formula, case, functional, remark, result
bare Ru(0001) surface, "p-toluidine adsorbed, 1.01 nm² surface unit cell", transition-state theory on r2SCAN+rVV10, -, "Ea(molecular desorption, 250 °C) in the Arrhenius rate law 3.61 eV; log10 of the prefactor of molecular desorption in s⁻¹ at 250 °C 20.0; log10[k_des,mol (s⁻¹)] at 150 °C -23.0; log10[k_des,mol (s⁻¹)] at 250 °C -14.8; log10[k_des,mol (s⁻¹)] at 350 °C -9.2; log10[k_des,mol (s⁻¹)] at 450 °C -5.2"
"AlN(0001), with NH2 on three in four of the top Al atoms and NH3 on the rest", "bis(2,4-dimethylpentadienyl)ruthenium adsorbed, 1.00 nm² cell", transition-state theory on optB88-vdW//r2SCAN+rVV10, not checked against measurements; the polar slab has an unscreened field, "Ea(molecular desorption, 250 °C) in the Arrhenius rate law 0.76 eV; log10[k_des,mol (s⁻¹)] at 150 °C 8.3; log10[k_des,mol (s⁻¹)] at 250 °C 10.0; log10[k_des,mol (s⁻¹)] at 350 °C 11.2; log10[k_des,mol (s⁻¹)] at 450 °C 12.0"
amorphous HfO2 film surface with an areal OH density of 6.7/nm², "HfCl4 adsorbed on a full inhibitor layer of (dimethylamino)trimethylsilane (bound by SiMe3(NMe2) + H* → SiC3H9* + C2H7N; 2.5 per nm²), less one molecule per cell,, 1.19 nm² surface unit cell", transition-state theory on rev-vdW-DF2//r2SCAN+rVV10, not checked against measurements; one patch of a glass that a learned potential made; with estimated vibrations, "Ea(molecular desorption, 250 °C) in the Arrhenius rate law 2.04 eV; log10[k_des,mol (s⁻¹)] at 150 °C -6.1; log10[k_des,mol (s⁻¹)] at 250 °C -1.5; log10[k_des,mol (s⁻¹)] at 350 °C 1.7"
bare W(110) surface, "bis(ethylcyclopentadienyl)ruthenium adsorbed on a full inhibitor layer of aniline (bound by aniline → C6H6N* + ½ H2; 2.0 per nm²), less one molecule per cell,, 1.48 nm² surface unit cell", transition-state theory on optB88-vdW//r2SCAN+rVV10, not checked against measurements; with estimated vibrations, "Ea(molecular desorption, 250 °C) in the Arrhenius rate law 3.12 eV; log10[k_des,mol (s⁻¹)] at 150 °C -18.5; log10[k_des,mol (s⁻¹)] at 250 °C -11.4; log10[k_des,mol (s⁻¹)] at 350 °C -6.6"
"NH2/NH-terminated amorphous Si3N4 (4.3 NH2/nm², 4.3 NH/nm²)", "H2 adsorbed on a full inhibitor layer of benzotriazole (bound by benzotriazole + NH2* → C6H4N3* + NH3; 3.4 per nm²), 1.16 nm² surface unit cell", transition-state theory on r2SCAN+rVV10, this method missed its lab check on layers' densities and losses; one patch of a glass that a learned potential made; the slab has a lower form, "Ea(molecular desorption, 250 °C) in the Arrhenius rate law 0.04 eV; log10 of the prefactor of molecular desorption in s⁻¹ at 250 °C 12.9; log10[k_des,mol (s⁻¹)] at 150 °C 12.4; log10[k_des,mol (s⁻¹)] at 250 °C 12.5; log10[k_des,mol (s⁻¹)] at 350 °C 12.6; log10[k_des,mol (s⁻¹)] at 450 °C 12.6"
amorphous SiO2 with 4.1 OH per nm², "H2 adsorbed on a full inhibitor layer of benzotriazole (bound by benzotriazole + OH* → C6H4N3* + H2O; 2.1 per nm²), 1.45 nm² cell", transition-state theory on optB88-vdW//r2SCAN+rVV10, r2SCAN+rVV10 missed its lab check on layers' densities and losses; one patch of a glass that a learned potential made; the slab has a lower form, "Ea(molecular desorption, 250 °C) in the Arrhenius rate law 0.04 eV; log10[k_des,mol (s⁻¹)] at 150 °C 11.6; log10[k_des,mol (s⁻¹)] at 250 °C 11.7; log10[k_des,mol (s⁻¹)] at 350 °C 11.8; log10[k_des,mol (s⁻¹)] at 450 °C 11.8"
hydroxylated m-ZrO2(-111) surface (4.5 bridging OH/nm²), "tetrakis(dimethylamido)hafnium adsorbed on a full inhibitor layer of bis(dimethylamino)dimethylsilane (bound by SiMe2(NMe2)2 + H* → SiC4H12N* + C2H7N; 2.3 per nm²), less one molecule per cell,, 1.33 nm² surface unit cell", transition-state theory on HSE06-D3(BJ)//r2SCAN+rVV10, not checked against measurements; with estimated vibrations, "Ea(molecular desorption, 250 °C) in the Arrhenius rate law 2.01 eV; log10[k_des,mol (s⁻¹)] at 150 °C 1.2; log10[k_des,mol (s⁻¹)] at 250 °C 5.8; log10[k_des,mol (s⁻¹)] at 350 °C 8.9"
amorphous Ta2O5 with 4.7 OH per nm², "bis(ethylcyclopentadienyl)ruthenium adsorbed on a full inhibitor layer of trimethoxy(propyl)silane (bound by Si(nPr)(OMe)3 + H* → SiC5H13O2* + CH4O; 1.6 per nm²), less one molecule per cell,, 1.27 nm² cell", transition-state theory on optB88-vdW//r2SCAN+rVV10, not checked against measurements; one patch of a glass that a learned potential made; the slab has a lower form; with estimated vibrations, "Ea(molecular desorption, 250 °C) in the Arrhenius rate law 1.23 eV; log10[k_des,mol (s⁻¹)] at 150 °C 3.6; log10[k_des,mol (s⁻¹)] at 250 °C 6.4; log10[k_des,mol (s⁻¹)] at 350 °C 8.3"
bare Co(0001), "tetrakis(dimethylamido)hafnium adsorbed on a full inhibitor layer of (dimethylamino)trimethylsilane (bound by SiMe3(NMe2) → SiC5H14N* + ½ H2; 2.0 per nm²), less one molecule per cell,, 1.47 nm² cell", transition-state theory on r2SCAN+rVV10, not checked against measurements; with estimated vibrations, "Ea(molecular desorption, 250 °C) in the Arrhenius rate law 1.04 eV; log10 of the prefactor of molecular desorption in s⁻¹ at 250 °C 19.1; log10[k_des,mol (s⁻¹)] at 150 °C 6.7; log10[k_des,mol (s⁻¹)] at 250 °C 9.1; log10[k_des,mol (s⁻¹)] at 350 °C 10.6"
bare Cu(111) surface, "bis(ethylcyclopentadienyl)ruthenium adsorbed on a full inhibitor layer of butanethiol (bound by BuSH → C4H9S* + ½ H2; 6.1 per nm²), less one molecule per cell,, 1.48 nm² surface unit cell", transition-state theory on r2SCAN+rVV10, not checked against measurements; with estimated vibrations, "Ea(molecular desorption, 250 °C) in the Arrhenius rate law 0.66 eV; log10 of the prefactor of molecular desorption in s⁻¹ at 250 °C 18.2; log10[k_des,mol (s⁻¹)] at 150 °C 10.4; log10[k_des,mol (s⁻¹)] at 250 °C 11.9; log10[k_des,mol (s⁻¹)] at 350 °C 12.9"
bare TiN(100) slab, "bis(ethylbenzene)molybdenum adsorbed on a full inhibitor layer of butanethiol (bound by BuSH → C4H9S* + ½ H2; 5.6 per nm²), less one molecule per cell,, 1.78 nm² surface unit cell", transition-state theory on r2SCAN+rVV10, not checked against measurements; a structure isn't fully relaxed; its electronic state is in doubt; the reference layer relaxed to a lower form; with estimated vibrations, "Ea(molecular desorption, 250 °C) in the Arrhenius rate law 0.61 eV; log10 of the prefactor of molecular desorption in s⁻¹ at 250 °C 18.4; log10[k_des,mol (s⁻¹)] at 150 °C 11.2; log10[k_des,mol (s⁻¹)] at 250 °C 12.6"
bare Mo(110), "triethylaluminium adsorbed, 1.12 nm² cell", transition-state theory on rev-vdW-DF2//r2SCAN+rVV10, this method missed its lab check on desorption, "Ea(molecular desorption, 250 °C) in the Arrhenius rate law 2.28 eV; log10[k_des,mol (s⁻¹)] at 150 °C -7.3; log10[k_des,mol (s⁻¹)] at 250 °C -2.1; log10[k_des,mol (s⁻¹)] at 350 °C 1.4; log10[k_des,mol (s⁻¹)] at 450 °C 3.9"
w-CoO(0001) with a bridging OH density of 5.7 × 10¹⁴ cm⁻² (Co native oxide model), "MoF6 adsorbed, 1.40 nm² surface unit cell", transition-state theory on HSE06-D3(BJ)//r2SCAN+rVV10, not checked against measurements; includes a rearrangement of the surface, "Ea(molecular desorption, 250 °C) in the Arrhenius rate law 3.00 eV; log10[k_des,mol (s⁻¹)] at 150 °C -18.6; log10[k_des,mol (s⁻¹)] at 250 °C -11.7; log10[k_des,mol (s⁻¹)] at 350 °C -7.1; log10[k_des,mol (s⁻¹)] at 450 °C -3.8"
amorphous InGaZnO4 film surface with an areal OH density of 6.9/nm², "MoO2Cl2 adsorbed on a full inhibitor layer of (dimethylamino)trimethylsilane (bound by SiMe3(NMe2) + H* → SiC3H9* + C2H7N; 3.4 per nm²), less one molecule per cell,, 1.16 nm² surface unit cell", transition-state theory on ωB97M-V//r2SCAN+rVV10, not checked against measurements; one patch of a glass that a learned potential made; the slab has a lower form; with estimated vibrations, "Ea(molecular desorption, 400 °C) in the Arrhenius rate law 1.25 eV; log10[k_des,mol (s⁻¹)] at 250 °C 4.9; log10[k_des,mol (s⁻¹)] at 400 °C 7.6; log10[k_des,mol (s⁻¹)] at 550 °C 9.3"
"amorphous Al2O3 with 7.2 OH per nm², carrying the product of O-H* + Ru(PhEt)(Et-chd) → O-Ru(PhEt)(Et-chd·H)*", "H2 adsorbed, 1.11 nm² cell", transition-state theory on r2SCAN+rVV10, not checked against measurements; one patch of a glass that a learned potential made; the slab has a lower form, "Ea(molecular desorption, 250 °C) in the Arrhenius rate law 0.02 eV; log10 of the prefactor of molecular desorption in s⁻¹ at 250 °C 12.8; log10[k_des,mol (s⁻¹)] at 150 °C 12.6; log10[k_des,mol (s⁻¹)] at 250 °C 12.7; log10[k_des,mol (s⁻¹)] at 350 °C 12.7; log10[k_des,mol (s⁻¹)] at 450 °C 12.7"
amorphous TiO2 film surface with an areal OH density of 4.1/nm², "tetrakis(dimethylamido)titanium adsorbed on a full inhibitor layer of butanethiol (bound by BuSH + OH* → C4H9S* + H2O; 2.7 per nm²), 1.46 nm² surface unit cell", transition-state theory on optB88-vdW//r2SCAN+rVV10, not checked against measurements; one patch of a glass that a learned potential made; with estimated vibrations, "Ea(molecular desorption, 250 °C) in the Arrhenius rate law 1.51 eV; log10[k_des,mol (s⁻¹)] at 150 °C 6.3; log10[k_des,mol (s⁻¹)] at 250 °C 9.8; log10[k_des,mol (s⁻¹)] at 350 °C 12.1"